formula  symmetry  system  functional  remark  result  measured
CaCdMo2O8  I-4  -  DFT-HSE06  -  computed direct band gap 4.208 eV; median of the optical transition energies 8.726 eV  -
MoAsP  Pca2_1  +1% (001) biaxial strain  DFT-HSE06  -  computed band gap 0.00 eV  -
Zn4STe3  P-43m  -  DFT-HSE06  doubtful: the k-points may have missed a band edge, or a crossing of bands  electron effective mass 0.15 m₀  -
Fe6PtPd  Fm-3m  -  EAM (force field)  -  volume 12.3 Å3/atom  -
V4Mo3Cu  P4/mmm  -  DFT-PBEsol  -  volume 13.7 Å3/atom  -
hcp Ni  P63/mmc  -2% biaxial strain in the (10-10) plane  DFT (LDA)  -  DOS within ~0.2 eV of E_F 1.925 states/eV per atom; average Fermi velocity 1.979 10⁵ m/s; spin polarization near E_F -82.00 %; max. atomic spin moment m_s 0.608 μB; strain energy per atom 11.53 meV atom⁻¹; half-trace of the in-plane stress tensor (compression negative) -8.943 GPa  unstrained Ni (fcc, Fm-3m): ordered moment 0.6 μB (for Ni, 0 K, neutron diffraction)
Fe7Pd2  P-3m1  in the Fe7Co2 lattice  DFT-PBEsol  -  DOS within ~0.2 eV of E_F 1.229 states/eV per atom; spin polarization near E_F -30.51 %; max. atomic spin moment m_s 2.578 μB; magnetocrystalline anisotropy K per atom (K > 0 for an easy axis) -0.068 meV atom⁻¹; K_MCA (> 0 for an easy axis) -0.987 MJ/m³; orbital magnetic moment of the most magnetic element 0.041 μB  -
NaAgO2  Pmmm  -  DFT-r2SCAN  -  formation energy from the elements -0.77 eV/atom  -
Ru2AgCu5  P3m1  uniaxially strained by +3% along [0001]  LAK  -  volume 14.0 Å3/atom  -
C5H4Br2OS2  C2/c  -  MACE-MPA-0+D3(BJ) (machine-learned potential)  without LO-TO splitting  ω_max(Γ) 3136 1/cm  -
Ba2Pt3HgSn4  P-4m2  -  PET-OMat-S (machine-learned potential)  -  volume 26.0 Å3/atom  -
Na3TeF  Pm-3m  +0.5% (001) biaxial strain  WC  -  electron effective mass 0.23 m₀  -
SrGeH6  R-3m  -  DFT-PBEsol  -  lowest Γ-point phonon frequency excluding acoustic modes (imaginary reported as negative) -206.1 1/cm  -
Au2In3Bi2  Fmm2  -  DFT-PBEsol  -  lattice parameter along the a axis 4.615 angstrom; lattice parameter b 4.926 angstrom; c-axis lattice parameter 29.49 angstrom; mass density 11.46 g/cc; average nearest-neighbor distance 2.976 angstrom  -
LiCaBi  P63/mmc  -  SCAN0  doubtful: the step to a band edge, which was taken from another method's bands, may not hold here  computed direct band gap 1.678 eV  -
Pb6Se5S  P-62m  -  DFT-r2SCAN  -  lattice parameter along the a axis 7.359 angstrom; c-axis lattice parameter 7.519 angstrom; mass density 7.864 g/cc; average nearest-neighbor distance 3.063 angstrom  -
VCrGaC  P-3m1  -  DFT-PBEsol  -  formation energy from the elements -0.40 eV/atom  -
NpBr4  I41/amd  +0.75% biaxial strain in the (100) plane  optB86b-vdW+U+SOC  -  net magnetization 0.40 μB per atom  -
TiFeCoAl  F-43m  -  MACE-MPA-0 (machine-learned potential)  -  longitudinal sound velocity v_l (polycrystalline) 7.284 km/s; polycrystalline transverse sound velocity 4.177 km/s; Debye temperature Θ_D from the average sound velocity 598.5 K  -
RbKNaSb  P-6m2  -  DFT-PBEsol  -  formation energy from the elements -0.42 eV/atom  -
Hf5Pd  Cmmm  -  DFT-PBEsol  -  formation energy from the elements -0.17 eV/atom  -
BaAl2TiO6  R-3  -  DFT-r2SCAN  -  volume 13.5 Å3/atom  -
Ti2FeAuCo2Al2  P-4m2  (001) in-plane biaxial strain of +1.5%, no out-of-plane cell relaxation  DFT-r2SCAN  -  net magnetization 0.17 μB per atom  -
Cu2SiSe3  P2_1/c  -  DFT-PBEsol  -  electron effective mass 0.12 m₀  -